Relaxed structures from a DFT study of these cases:
- C on O's site with added F near the interface of amorphous SiO2 on amorphous InGaZnO4 (model 2)
- C on O's site near the interface of amorphous SiO2 on amorphous InGaZnO4 (model 2)

They can include metastable forms and reference structures, such as a clean host or a free molecule. Learned potentials proposed many of the starting structures, and made any amorphous part.

A periodic cell (CGa20In20O149Si35Zn20, charge +6), relaxed in r2SCAN:
245
Lattice="11 0 0 0 11 0 0 0 26.7144" pbc="T T T"
In 8.265 5.734 0.032
O 6.904 1.392 0.105
O 1.248 6.977 0.056
Zn 10.628 3.427 0.467
O 7.168 3.895 0.589
O 6.552 6.864 0.65
Zn 5.7 0.067 0.731
O 6.627 9.42 0.798
O 9.52 10.515 0.822
Zn 2.806 7.72 1.07
Ga 2.426 10.564 1.077
O 9.782 7.826 1.312
Zn 2.318 2.567 1.613
O 4.101 0.109 1.734
Zn 0.004 6.332 1.651
O 0.984 4.203 1.843
O 3.81 6.304 1.756
O 1.489 9.113 1.802
O 9.664 2.448 1.935
O 9.086 5.359 2.031
In 8.357 9.192 2.106
Zn 10.407 0.598 2.185
O 1.405 0.905 2.204
In 5.67 6.62 2.526
In 7.9 3.462 2.575
O 3.373 3.312 2.989
In 2.695 5.277 3.217
O 1.097 6.718 3.285
O 6.626 2.04 3.397
In 10.988 3.375 3.434
O 7.437 7.638 3.352
Ga 4.514 10.221 3.353
O 6.347 10.108 3.521
O 8.988 10.76 3.473
O 6.774 5.072 3.625
Ga 1.58 8.516 3.612
Zn 4.752 2.296 3.739
Ga 8.558 6.081 3.685
O 3.492 8.729 3.754
Ga 7.384 0.558 4.231
Zn 1.819 0.772 4.227
O 9.259 4.08 4.339
O 3.781 0.586 4.383
O 4.377 6.239 4.403
O 0.893 9.933 4.648
O 0.234 1.833 4.753
Zn 6.898 8.691 4.988
Zn 10.132 0.043 5.117
O 1.799 4.552 5.179
Ga 5.68 5.201 5.226
O 9.476 6.709 5.174
Ga 3.771 7.691 5.507
O 8.595 1.331 5.616
O 4.875 3.539 5.573
O 1.857 7.731 5.657
O 6.181 0.609 5.844
In 0.515 6.141 5.978
O 5.149 8.896 5.967
O 6.731 6.461 6.08
O 8.351 9.466 6.098
Zn 6.485 2.451 6.243
In 9.668 3.044 6.178
Ga 2.98 3.463 6.162
In 4.263 10.991 6.396
O 2.607 1.661 6.471
Ga 1.123 9.357 6.525
Ga 8.444 5.9 6.601
O 7.652 3.988 6.829
O 0.025 10.857 6.957
Zn 7.825 0.118 7.076
O 10.056 5.057 7.078
O 4.167 6.608 7.103
O 2.754 9.788 7.288
Ga 1.054 1.286 7.504
Zn 5.838 7.619 7.475
Ga 9.166 8.74 7.555
O 0.024 2.765 7.723
O 10.973 8.239 7.674
O 3.242 3.891 7.947
O 7.288 1.659 8.12
O 8.318 7.16 8.073
O 1.396 5.961 8.219
Ga 3.215 5.717 8.33
O 4.545 0.539 8.503
Ga 7.388 3.481 8.61
Zn 0.089 4.451 8.756
O 8.381 9.911 8.831
Zn 3.596 2.227 8.911
O 5.515 8.674 9.026
O 1.763 1.069 9.199
In 3.621 9.632 9.176
Ga 0.691 7.42 9.316
O 7.133 5.193 9.455
O 5.746 3.076 9.622
In 6.172 1.003 9.729
O 9.016 3.246 9.661
Ga 8.592 6.296 9.712
O 10.388 6.066 9.917
O 2.561 7.778 9.857
O 3.989 5.524 10.141
Zn 9.713 10.165 10.118
Ga 5.676 4.673 10.511
In 6.88 8.898 10.539
O 0.089 8.906 10.575
Ga 1.501 2.027 10.701
C 8.698 2.803 10.829
O 0.925 3.89 10.816
O 3.262 2.687 10.903
O 8.117 1.655 10.956
O 3.348 10.461 11.055
Ga 2.726 4.393 11.164
O 8.039 7.214 11.224
O 6.093 10.73 11.324
Ga 3.607 7.216 11.383
O 8.628 9.807 11.703
In 1.499 9.966 11.784
O 8.911 3.524 11.855
O 5.332 7.933 11.898
O 0.702 1.056 12.014
Zn 10.553 4.794 12.038
O 5.982 4.814 12.284
In 9.709 8.157 12.45
O 2.917 5.647 12.481
In 7.59 0.345 12.729
O 10.876 6.516 12.746
O 2.777 8.307 12.654
In 4.37 9.862 12.822
In 6.816 6.603 13.013
Zn 7.255 3.627 13.285
O 0.383 9.215 13.527
O 6.399 1.994 13.584
Zn 1.404 7.199 13.577
O 2.517 10.734 13.809
O 9.2 0.75 13.912
In 0.73 2.036 13.859
O 10.58 3.725 13.9
O 8.193 7.894 13.939
O 8.309 5.115 13.953
O 5.822 10.632 14.119
In 3.575 5.272 14.409
O 2.466 3.197 14.471
O 5.331 6.505 14.542
Si 1.313 10.043 14.622
Si 5.802 1.112 14.848
Si 9.395 4.314 14.89
O 0.353 0.3 15.133
Si 9.674 0.088 15.289
O 4.335 1.546 15.346
O 2.265 6.659 15.274
O 8.431 3.136 15.485
Si 8.27 8.264 15.538
O 9.188 9.589 15.538
Si 3.292 2.673 15.794
Si 5.407 7.438 15.917
O 4.121 8.416 15.895
O 1.605 9.123 15.886
O 6.71 8.363 15.973
O 6.787 1.226 16.117
O 4.154 4.096 16.124
O 10.113 5.045 16.129
Si 2.615 7.925 16.287
O 8.942 7.239 16.539
O 9.344 0.938 16.587
Si 8.136 1.991 16.608
O 2.318 2.24 16.966
O 5.252 6.334 17.083
Si 9.523 5.967 17.343
Si 4.824 4.84 17.507
O 2.504 7.602 17.827
O 6.072 3.967 17.932
O 8.149 2.557 18.091
O 8.353 5.206 18.147
O 0.476 0.88 18.273
O 10.665 6.426 18.357
Si 1.745 1.889 18.464
O 3.663 4.84 18.588
Si 7.528 3.922 18.673
O 1.267 3.249 19.186
O 2.912 1.132 19.301
O 9.898 9.791 19.316
Si 2.633 7.975 19.414
Si 10.777 0.154 19.559
O 3.093 9.499 19.613
Si 10.932 6.658 19.95
Si 3.804 5.408 20.13
O 3.729 7.01 20.075
O 1.224 7.612 20.088
O 9.811 1.201 20.35
O 7.452 3.809 20.263
Si 2.628 10.881 20.321
O 1.034 10.812 20.539
Si 1.226 3.988 20.635
O 5.264 5.091 20.644
O 0.128 5.186 20.617
O 9.74 7.499 20.644
Si 9.313 9.056 20.684
O 2.655 4.676 20.971
O 7.71 9.1 20.976
Si 6.456 4.365 21.414
O 3.326 0.132 21.745
Si 9.315 0.666 21.804
O 0.983 2.839 21.753
O 7.699 0.58 21.934
O 9.836 10.085 21.88
O 5.57 9.904 22.206
Si 7.165 10.047 22.194
O 5.811 3.151 22.265
O 7.202 5.459 22.3
Si 4.359 10.703 22.895
O 9.95 1.613 22.95
Si 0.411 2.282 23.14
O 9.506 4.949 23.422
O 8.739 7.378 23.368
Si 8.157 5.867 23.515
O 4.982 1.001 23.645
Si 5.294 2.579 23.656
O 7.73 9.726 23.704
O 1.291 1.19 24.003
O 3.648 9.786 24.035
O 3.886 3.267 24.182
O 0.444 3.487 24.227
Si 8.768 8.658 24.342
O 0.82 6.028 24.358
Si 10.686 4.877 24.48
O 6.428 2.915 24.787
O 10.206 9.195 24.797
O 7.426 5.639 24.917
O 3.076 7.31 24.897
Si 3.881 8.691 25.183
O 5.466 8.347 25.303
Si 1.97 6.28 25.454
Si 1.063 1.23 25.599
Si 3.384 3.437 25.692
O 8.078 8.161 25.776
O 2.684 4.87 25.926
O 10.606 1.769 26.118
O 10.143 4.897 26.055
O 2.252 2.296 26.262
O 1.331 10.794 26.305
Si 6.285 2.883 26.387
Si 6.598 8.202 26.417
Zn 8.831 0.985 26.537
O 4.661 3.081 26.694
In 10.888 9.023 26.695
O 3.464 9.209 26.678

A periodic cell (CGa20In20O149Si35Zn20, charge +6), relaxed in r2SCAN:
245
Lattice="11 0 0 0 11 0 0 0 26.7144" pbc="T T T"
In 10.834 9.129 0.042
O 6.917 1.371 0.147
O 1.25 6.909 0.081
Zn 10.767 3.462 0.452
O 7.196 3.851 0.604
Zn 5.73 0.04 0.749
O 6.552 6.809 0.667
O 6.622 9.373 0.885
O 9.498 10.599 0.905
Zn 2.84 7.705 0.99
Ga 2.485 10.54 1.063
O 9.888 8.012 1.538
Zn 2.513 2.463 1.603
Zn 10.971 6.396 1.615
O 3.835 6.307 1.721
O 4.152 0.05 1.785
O 1.151 4.1 1.811
O 1.559 9.081 1.773
O 9.73 2.446 1.869
O 9.14 5.436 1.935
O 1.476 0.863 2.206
In 8.35 9.307 2.223
Zn 10.437 0.606 2.295
In 7.997 3.439 2.582
In 5.668 6.619 2.565
O 3.535 3.227 3.002
In 2.779 5.179 3.085
O 1.097 6.678 3.339
O 7.401 7.697 3.333
In 0.188 3.237 3.415
Ga 4.573 10.177 3.414
O 6.752 2.044 3.488
Ga 8.532 6.172 3.543
Ga 1.646 8.496 3.543
O 6.875 5.085 3.585
O 9.008 10.827 3.599
O 3.557 8.633 3.742
O 6.388 10.166 3.762
Zn 4.897 2.296 3.936
Zn 1.886 0.637 4.208
O 9.456 4.064 4.189
O 3.841 0.533 4.44
O 4.464 6.115 4.422
Ga 7.402 0.638 4.509
O 0.304 1.685 4.72
O 0.975 9.804 4.662
O 1.704 4.408 4.896
O 9.409 6.694 5.099
Zn 6.913 8.635 5.091
Zn 10.181 10.996 5.199
Ga 5.904 5.096 5.287
In 0.418 6.065 5.425
Ga 3.805 7.568 5.489
O 4.836 3.548 5.659
O 1.884 7.575 5.785
O 8.7 1.209 5.869
In 9.407 3.093 6.031
Ga 2.943 3.483 5.973
O 6.734 6.664 6.03
O 5.031 8.93 6.027
O 6.222 0.893 6.157
O 8.253 9.464 6.26
O 7.485 4.189 6.394
In 4.363 10.986 6.448
O 2.72 1.677 6.488
Ga 8.408 5.889 6.574
Ga 1.113 9.161 6.556
O 10.154 4.928 6.876
O 0.065 10.699 6.939
Zn 6.293 2.708 7.107
O 4.176 6.598 7.144
Zn 7.756 0.164 7.376
O 2.584 10.029 7.412
Ga 1.364 0.847 7.5
Zn 5.801 7.66 7.487
O 10.945 2.32 7.735
O 2.762 4.032 7.714
Ga 9.112 8.7 7.673
O 10.914 8.22 7.802
O 8.374 6.997 8.125
Ga 3.14 5.723 8.307
Zn 3.531 2.42 8.505
O 4.613 0.509 8.565
O 7.456 1.763 8.578
Zn 0.032 4.802 8.608
O 1.406 6.112 8.583
C 10.4 2.127 8.887
O 8.295 9.812 8.945
O 5.316 3.264 8.96
O 1.994 1.399 9.142
O 5.454 8.571 9.099
In 3.672 9.66 9.215
O 10.28 1.046 9.459
O 9.932 3.243 9.454
Ga 0.639 7.541 9.482
O 7.502 4.761 9.648
Ga 8.095 2.99 9.769
Ga 8.587 6.259 9.821
In 5.689 1.421 10.112
Ga 5.648 4.666 10.127
O 3.916 5.511 10.063
O 10.372 6.008 10.114
O 2.483 8.057 10.109
Zn 9.65 10.4 10.215
In 6.851 9.064 10.537
O 10.899 8.904 10.65
Ga 2.333 1.344 10.921
O 3.766 2.533 11.085
O 3.22 10.63 11.067
O 7.948 7.296 11.184
O 7.369 2.304 11.305
Ga 3.005 4.196 11.385
O 5.911 10.796 11.41
Ga 3.613 7.196 11.465
O 1.27 3.64 11.571
In 1.482 9.694 11.811
O 8.51 9.95 11.754
O 0.902 0.845 11.942
O 5.801 4.883 11.93
O 5.297 8.017 11.925
Zn 10.995 5.021 12
O 3.069 5.652 12.506
In 9.589 8.262 12.472
In 7.439 0.519 12.751
O 10.88 6.703 12.781
O 2.807 8.296 12.773
Zn 6.914 3.571 12.877
In 6.705 6.58 12.909
In 4.365 9.86 12.962
In 0.699 2.284 13.42
O 10.351 3.815 13.623
O 8.063 4.993 13.57
O 0.392 9.256 13.62
O 9.178 0.977 13.734
O 6.157 2.064 13.694
Zn 1.278 7.373 13.798
O 8.146 7.797 13.939
O 2.609 10.741 13.855
O 5.811 10.671 14.239
O 2.403 3.261 14.451
In 3.461 5.352 14.501
O 5.292 6.503 14.519
Si 9.165 4.367 14.63
Si 1.329 10.2 14.645
O 0.326 0.463 14.97
Si 5.693 1.153 14.964
Si 9.654 0.27 15.097
O 9.028 9.786 15.245
O 8.301 3.226 15.381
O 2.191 6.767 15.374
O 4.213 1.536 15.475
Si 8.242 8.386 15.472
Si 3.164 2.698 15.799
O 9.834 5.276 15.794
O 4.122 8.476 15.831
Si 5.382 7.454 15.881
O 1.618 9.295 15.944
O 6.695 8.358 15.965
O 6.715 1.321 16.197
O 4.029 4.126 16.159
Si 2.616 8.073 16.317
O 9.31 1.056 16.438
Si 8.099 2.103 16.539
O 9.059 7.553 16.558
O 2.176 2.283 16.96
O 5.151 6.367 17.053
Si 9.437 6.098 17.164
Si 4.738 4.874 17.51
O 2.572 7.711 17.846
O 6 4.006 17.907
O 8.199 5.381 17.925
O 8.197 2.727 18.002
O 10.616 6.304 18.235
O 0.387 0.872 18.281
Si 1.653 1.888 18.453
Si 7.495 4.063 18.559
O 3.61 4.887 18.626
O 1.193 3.248 19.181
O 2.83 1.133 19.287
O 9.847 9.784 19.313
Si 2.586 7.997 19.448
Si 10.713 0.149 19.572
O 3.043 9.509 19.707
Si 10.855 6.615 19.829
O 1.126 7.599 19.979
O 7.454 3.989 20.156
Si 3.736 5.415 20.178
O 3.636 7.017 20.162
Si 2.567 10.913 20.348
O 9.738 1.171 20.383
O 9.652 7.451 20.522
Si 1.154 3.981 20.623
O 0.062 5.181 20.57
O 0.972 10.835 20.565
O 5.185 5.089 20.717
Si 9.261 9.014 20.657
O 2.58 4.66 20.99
O 7.664 9.059 20.981
Si 6.483 4.44 21.372
O 0.906 2.823 21.732
O 3.285 0.183 21.765
Si 9.289 0.607 21.839
O 9.795 10.017 21.881
O 7.676 0.529 21.993
O 7.237 5.564 22.222
O 5.529 9.892 22.177
Si 7.127 9.997 22.207
O 5.969 3.189 22.272
Si 4.351 10.729 22.876
O 9.947 1.54 22.985
Si 0.394 2.25 23.134
O 9.5 4.923 23.398
O 8.837 7.369 23.418
Si 8.179 5.883 23.473
O 5.021 1.024 23.592
Si 5.381 2.592 23.627
O 7.663 9.639 23.721
O 1.313 1.181 23.988
O 3.682 9.804 24.045
O 3.974 3.293 24.152
O 0.448 3.474 24.202
O 0.823 6.018 24.35
Si 8.763 8.655 24.382
Si 10.687 4.862 24.452
O 6.484 2.875 24.806
O 7.386 5.636 24.841
O 3.072 7.325 24.933
O 10.167 9.27 24.854
Si 3.916 8.697 25.178
O 5.494 8.335 25.345
Si 1.97 6.26 25.451
Si 1.106 1.221 25.586
Si 3.428 3.428 25.65
O 8.103 8.126 25.834
O 2.705 4.85 25.885
O 10.135 4.877 26.024
O 10.672 1.795 26.115
O 2.327 2.26 26.226
O 1.351 10.786 26.313
Si 6.302 2.845 26.401
Si 6.617 8.172 26.476
Zn 8.897 1.122 26.651
O 4.683 3.079 26.687
In 8.213 5.643 26.669
O 3.509 9.23 26.671

A periodic cell (CGa20In20O149Si35Zn20, charge +6), relaxed in r2SCAN:
245
Lattice="11 0 0 0 11 0 0 0 26.7144" pbc="T T T"
In 10.842 9.087 0.018
O 6.908 1.329 0.091
O 1.233 6.904 0.071
Zn 10.738 3.429 0.513
O 7.208 3.808 0.61
Zn 5.701 0.033 0.735
O 6.536 6.795 0.657
O 6.586 9.362 0.844
O 9.481 10.577 0.821
Zn 2.814 7.693 1.002
Ga 2.482 10.509 1.028
O 9.866 7.984 1.504
Zn 2.468 2.48 1.611
Zn 10.963 6.369 1.615
O 3.812 6.3 1.722
O 4.134 0.037 1.782
O 1.557 9.065 1.785
O 1.125 4.089 1.864
O 9.118 5.427 1.937
O 9.786 2.466 1.984
O 1.453 0.839 2.111
In 8.331 9.31 2.147
Zn 10.398 0.603 2.214
In 8.028 3.476 2.617
In 5.635 6.649 2.559
O 3.52 3.245 2.984
In 2.765 5.188 3.111
O 1.079 6.658 3.314
O 7.354 7.755 3.281
Ga 4.584 10.204 3.429
O 6.724 2.1 3.463
In 0.202 3.243 3.531
Ga 8.5 6.253 3.493
O 9.003 10.817 3.504
O 6.872 5.136 3.577
Ga 1.633 8.458 3.574
O 6.399 10.23 3.735
O 3.544 8.68 3.758
Zn 4.875 2.341 3.931
Zn 1.918 0.453 4
O 9.466 4.08 4.25
O 3.825 0.563 4.449
O 4.457 6.173 4.428
Ga 7.395 0.7 4.46
O 0.9 9.787 4.63
O 0.531 1.599 4.715
O 1.708 4.447 4.943
O 9.384 6.814 4.999
Zn 6.949 8.699 5.069
Zn 10 10.671 5.191
Ga 5.909 5.181 5.282
In 0.365 6.132 5.415
Ga 3.803 7.648 5.511
O 4.837 3.613 5.643
O 8.729 1.247 5.723
O 1.859 7.621 5.718
Ga 2.985 3.572 6.016
O 6.743 6.775 5.999
O 5.116 8.976 5.981
In 9.24 3.221 6.135
O 6.222 0.933 6.181
O 8.436 9.504 6.172
O 7.413 4.324 6.396
In 4.335 0.021 6.459
Ga 0.875 1.432 6.585
O 2.713 1.781 6.613
Ga 8.409 6.054 6.551
Ga 1.162 9.26 6.602
O 10.08 5.23 6.906
O 0.1 10.812 6.896
Zn 6.277 2.78 7.068
O 4.186 6.643 7.136
O 10.931 2.813 7.245
Zn 7.875 0.259 7.304
O 2.791 9.774 7.291
Zn 5.804 7.732 7.485
Ga 9.158 8.761 7.697
O 2.769 4.082 7.782
O 10.967 8.328 7.856
O 8.313 7.122 8.149
Zn 0.4 4.457 8.213
Ga 3.165 5.816 8.348
O 7.614 1.878 8.465
Zn 3.524 2.441 8.532
O 4.454 0.631 8.553
O 1.393 6.058 8.596
O 5.394 3.283 8.872
O 8.324 9.916 8.897
O 5.44 8.602 9.12
In 3.629 9.643 9.187
O 1.02 1.917 9.501
Ga 0.628 7.486 9.506
O 7.671 4.694 9.619
C 10.789 2.111 9.749
O 10.281 3.333 9.737
Ga 8.393 2.924 9.771
Ga 8.654 6.254 9.774
In 5.889 1.407 9.88
O 9.939 1.218 10.012
O 4.024 5.529 10.035
Ga 5.794 4.632 10.06
O 2.538 7.971 10.111
O 10.402 6.135 10.214
Zn 9.704 10.325 10.218
In 6.842 9.065 10.552
O 3.59 2.6 10.685
O 10.955 8.895 10.716
O 2.841 10.77 10.722
Ga 2.172 1.471 10.984
O 7.9 7.254 11.145
O 7.447 2.319 11.24
O 5.968 10.866 11.22
Ga 3.024 4.27 11.274
Ga 3.655 7.209 11.463
O 1.341 3.688 11.736
O 8.503 9.879 11.749
O 5.856 4.841 11.866
Zn 10.977 5.045 11.895
In 1.517 9.738 11.895
O 5.292 8.037 12.069
O 0.935 0.902 12.184
In 9.579 8.186 12.428
O 3.17 5.645 12.483
In 7.415 0.506 12.646
Zn 6.978 3.531 12.805
O 2.76 8.228 12.809
In 6.719 6.532 12.88
O 10.787 6.608 12.916
O 6.168 2.049 13.65
In 0.709 2.38 13.558
O 10.294 3.809 13.638
O 8.022 4.976 13.608
In 4.328 9.427 13.623
O 0.366 9.21 13.66
O 9.086 0.93 13.761
Zn 1.214 7.319 13.83
O 8.129 7.771 13.935
O 2.6 10.615 13.963
O 5.833 10.66 14.25
O 2.422 3.295 14.528
In 3.445 5.292 14.482
O 5.292 6.435 14.531
Si 9.137 4.368 14.655
Si 1.254 10.147 14.71
Si 5.71 1.164 14.93
O 0.275 0.416 15.026
Si 9.595 0.24 15.111
O 9.016 9.744 15.294
O 4.216 1.527 15.436
O 8.287 3.235 15.432
O 2.185 6.709 15.396
Si 8.221 8.353 15.462
O 4.105 8.425 15.719
Si 3.207 2.693 15.847
O 9.829 5.267 15.816
Si 5.397 7.378 15.88
O 6.653 8.351 15.931
O 1.577 9.226 16.004
O 6.681 1.343 16.199
O 4.067 4.114 16.197
Si 2.591 8.014 16.326
O 9.27 1.03 16.457
Si 8.077 2.093 16.56
O 8.978 7.513 16.587
O 2.213 2.258 16.991
O 5.145 6.369 17.095
Si 9.422 6.077 17.183
Si 4.74 4.865 17.553
O 2.707 7.705 17.857
O 8.171 2.684 18.039
O 5.999 4.011 17.97
O 8.219 5.341 17.977
O 10.622 6.314 18.225
O 0.397 0.868 18.288
Si 1.663 1.878 18.477
Si 7.502 4.03 18.604
O 3.595 4.898 18.65
O 1.202 3.244 19.193
O 2.837 1.127 19.316
O 9.842 9.782 19.308
Si 2.626 7.992 19.466
Si 10.715 0.139 19.573
O 3.071 9.506 19.729
Si 10.87 6.62 19.816
O 1.143 7.607 19.927
O 7.47 3.95 20.2
Si 3.736 5.401 20.211
O 3.638 7.005 20.219
O 9.748 1.167 20.384
Si 2.569 10.903 20.369
O 9.673 7.453 20.522
Si 1.155 3.976 20.637
O 0.081 5.191 20.564
O 0.973 10.808 20.563
O 5.194 5.065 20.713
Si 9.259 9.01 20.652
O 2.586 4.637 21.021
O 7.661 9.045 20.972
Si 6.478 4.41 21.393
O 0.881 2.818 21.738
O 3.276 0.183 21.788
Si 9.278 0.601 21.832
O 9.787 10.013 21.876
O 7.665 0.52 21.971
O 7.217 5.54 22.245
O 5.52 9.885 22.167
Si 7.119 9.987 22.193
O 5.942 3.159 22.275
Si 4.348 10.714 22.887
O 9.922 1.532 22.99
Si 0.373 2.238 23.139
O 9.479 4.903 23.426
O 8.817 7.357 23.407
Si 8.164 5.87 23.488
O 5.023 0.999 23.617
Si 5.367 2.574 23.64
O 7.656 9.638 23.708
O 1.288 1.162 23.985
O 3.671 9.778 24.038
O 3.956 3.268 24.156
O 0.43 3.45 24.215
O 0.801 5.99 24.36
Si 8.749 8.643 24.37
Si 10.668 4.834 24.48
O 6.478 2.881 24.802
O 10.154 9.26 24.835
O 7.37 5.637 24.856
O 3.05 7.301 24.913
Si 3.903 8.663 25.164
O 5.478 8.291 25.313
Si 1.956 6.238 25.45
Si 1.088 1.202 25.586
Si 3.416 3.406 25.657
O 8.087 8.123 25.819
O 2.696 4.832 25.892
O 10.65 1.77 26.13
O 10.124 4.838 26.052
O 2.307 2.244 26.224
O 1.346 10.752 26.277
Si 6.301 2.824 26.4
Zn 8.858 1.022 26.479
Si 6.596 8.146 26.451
O 4.68 3.053 26.684
In 8.196 5.615 26.68
O 3.506 9.199 26.659

A periodic cell (CGa20In20O149Si35Zn20, charge +6), relaxed in r2SCAN:
245
Lattice="11 0 0 0 11 0 0 0 26.7144" pbc="T T T"
Zn 8.888 1.285 0.021
O 1.213 7.04 0.033
In 10.839 9.206 0.044
O 6.885 1.479 0.174
Zn 10.766 3.558 0.396
O 7.171 3.962 0.557
O 6.536 6.91 0.642
Zn 5.699 0.131 0.731
O 6.628 9.485 0.83
O 9.506 10.688 0.864
Zn 2.803 7.807 0.987
Ga 2.481 10.639 1.084
O 9.864 8.104 1.548
Zn 2.506 2.551 1.599
Zn 10.969 6.491 1.563
O 3.813 6.402 1.675
O 4.139 0.172 1.785
O 9.666 2.51 1.757
O 1.131 4.186 1.774
O 9.143 5.53 1.839
O 1.552 9.185 1.779
O 1.463 0.979 2.225
In 8.337 9.428 2.18
Zn 10.461 0.688 2.257
In 7.958 3.556 2.531
In 5.611 6.798 2.538
O 3.595 3.339 2.906
In 2.828 5.257 3.072
O 1.155 6.789 3.208
In 0.119 3.35 3.339
O 7.338 7.86 3.285
O 6.703 2.162 3.419
Ga 8.489 6.356 3.367
Ga 4.583 10.327 3.433
O 6.856 5.239 3.496
O 9.021 10.933 3.536
Ga 1.717 8.621 3.566
O 3.624 8.758 3.678
O 6.4 10.3 3.765
Zn 4.869 2.404 3.931
O 9.359 4.069 4.096
Zn 1.866 0.845 4.265
Ga 7.404 0.775 4.393
O 4.488 6.264 4.415
O 3.824 0.677 4.451
O 0.996 9.994 4.61
O 0.203 1.836 4.695
O 1.826 4.54 4.878
O 9.415 6.839 4.873
Zn 6.881 8.677 5.128
Zn 10.149 0.076 5.152
Ga 5.94 5.237 5.217
In 0.462 6.237 5.175
Ga 3.835 7.7 5.519
O 4.829 3.713 5.646
O 1.898 7.773 5.587
O 8.603 1.236 5.805
In 9.495 3.09 5.975
Ga 2.971 3.615 6.045
O 6.8 6.726 6.036
O 5.096 9.007 6.015
O 6.107 1.078 6.138
O 7.562 4.217 6.283
Ga 8.537 5.87 6.324
O 2.524 1.832 6.425
O 8.284 9.494 6.354
In 4.275 0.145 6.481
O 10.391 5.022 6.457
Ga 1.229 9.439 6.479
O 0.079 10.909 6.884
Zn 6.222 2.868 6.966
Zn 7.572 0.134 7.158
O 4.042 6.687 7.18
O 2.771 9.931 7.327
Ga 0.953 1.415 7.402
Ga 9.331 8.612 7.529
Zn 5.768 7.581 7.615
O 10.732 2.759 7.681
O 2.723 4.122 7.845
O 9.104 6.794 7.793
O 0.193 8.475 7.777
Zn 0.538 4.494 7.933
Ga 3.066 5.904 8.476
O 4.337 0.797 8.58
O 7.304 0.754 8.924
Zn 3.279 2.478 8.899
O 5.838 3.258 8.864
O 1.243 5.989 8.914
O 6.724 6.307 9.003
O 5.557 8.958 8.958
O 1.615 1.508 9.171
In 3.691 9.81 9.196
Ga 0.924 7.75 9.343
O 8.576 8.757 9.259
O 8.768 3.652 9.46
Ga 8.425 6.755 9.505
Ga 5.961 4.862 9.662
Ga 8.435 1.823 9.803
O 2.773 7.887 9.792
O 9.946 0.85 9.894
O 4.148 5.567 10.026
In 5.601 1.397 10.139
C 9.676 4.229 10.138
O 9.758 5.483 10.195
Zn 9.631 10.041 10.241
Ga 0.395 1.797 10.437
In 6.794 8.953 10.58
O 0.118 8.785 10.708
O 3.914 2.611 10.843
O 10.539 3.547 10.884
O 3.252 10.505 11.104
O 8.017 7.124 11.316
O 7.454 2.006 11.37
Ga 3.644 7.164 11.353
O 5.87 10.692 11.438
Ga 4.111 4.251 11.458
O 6.019 4.677 11.68
O 5.324 7.882 11.904
O 8.48 9.741 11.853
In 1.447 9.998 11.855
O 0.743 1.055 12.046
O 3.238 5.499 12.463
In 9.602 8.06 12.515
Zn 10.399 4.741 12.647
O 2.777 8.265 12.636
O 10.952 6.491 12.662
In 7.372 0.327 12.78
Zn 7.138 3.337 12.784
In 6.712 6.44 12.829
In 4.347 9.832 12.801
O 8.469 4.54 13.569
Zn 1.382 7.257 13.579
O 0.354 9.113 13.57
O 6.096 2.079 13.773
In 1.031 1.825 13.913
O 2.305 10.827 13.906
O 8.919 0.722 14.009
O 8.235 7.375 14.012
O 10.621 3.347 14.054
O 5.674 10.615 14.207
O 2.561 3.193 14.486
In 3.468 5.229 14.5
O 5.36 6.29 14.479
Si 1.16 9.996 14.709
Si 9.321 3.948 14.899
Si 5.629 1.08 14.966
O 0.14 0.198 15.175
O 2.138 6.607 15.289
O 9.127 9.384 15.304
Si 9.472 10.956 15.284
Si 8.232 8.055 15.504
O 4.157 1.4 15.558
O 8.369 2.944 15.683
O 4.093 8.255 15.723
Si 5.404 7.309 15.806
O 6.662 8.287 15.823
Si 3.255 2.663 15.892
O 9.929 5.028 15.935
O 1.599 9.092 15.938
O 4.136 4.053 16.208
O 6.589 1.134 16.254
Si 2.604 7.869 16.267
O 9.085 0.596 16.688
Si 7.987 1.767 16.747
O 8.822 7.192 16.694
O 2.118 2.316 16.936
O 5.288 6.275 17.036
Si 9.473 5.841 17.292
Si 4.834 4.816 17.556
O 2.617 7.561 17.807
O 6.045 3.908 18
O 8.394 4.981 18.105
O 8.025 2.339 18.229
O 0.355 0.927 18.264
O 10.658 6.266 18.282
Si 1.631 1.92 18.455
O 3.653 4.898 18.611
Si 7.509 3.783 18.715
O 2.829 1.145 19.232
O 1.214 3.292 19.181
O 9.825 9.805 19.304
Si 2.615 7.983 19.39
Si 10.708 0.158 19.552
O 3.067 9.513 19.555
Si 10.896 6.636 19.865
O 1.149 7.647 19.941
Si 3.788 5.432 20.163
O 3.65 7.032 20.158
O 7.459 3.797 20.302
Si 2.587 10.891 20.265
O 9.783 1.202 20.384
O 9.689 7.478 20.539
O 0.996 10.793 20.483
Si 1.214 4.003 20.643
O 5.271 5.139 20.62
O 0.144 5.223 20.633
Si 9.274 9.04 20.669
O 2.662 4.647 20.988
O 7.681 9.084 21.002
Si 6.474 4.447 21.407
O 3.301 0.144 21.68
O 0.962 2.821 21.718
Si 9.317 0.646 21.838
O 9.825 10.055 21.872
O 7.703 0.572 21.97
O 7.248 5.605 22.181
O 5.553 9.942 22.193
Si 7.149 10.045 22.216
O 5.841 3.269 22.303
Si 4.335 10.757 22.848
O 9.974 1.588 22.974
Si 0.42 2.297 23.132
O 9.514 4.993 23.342
Si 8.185 5.939 23.433
O 8.826 7.431 23.384
O 4.938 1.079 23.566
Si 5.288 2.645 23.652
O 7.7 9.713 23.726
O 1.336 1.241 23.996
O 3.649 9.845 24.009
O 3.893 3.355 24.168
O 0.469 3.557 24.151
O 0.831 6.102 24.3
Si 10.698 4.941 24.402
Si 8.786 8.702 24.372
O 6.414 2.916 24.802
O 7.376 5.677 24.785
O 10.204 9.272 24.84
O 3.081 7.394 24.929
Si 3.911 8.774 25.172
O 5.497 8.432 25.31
Si 1.949 6.357 25.428
Si 1.099 1.296 25.592
Si 3.381 3.523 25.672
O 8.105 8.166 25.81
O 2.653 4.942 25.897
O 10.132 4.966 25.962
O 10.665 1.887 26.068
O 2.301 2.345 26.239
O 1.345 10.872 26.332
Si 6.262 2.936 26.401
Si 6.613 8.264 26.447
In 8.195 5.736 26.611
O 4.649 3.19 26.69
O 3.512 9.323 26.66
